[optB88-vdW] tetragonal Zn₂SSe (P4̄m2): ΔE relative to the R3m configuration = -2.825 meV/atom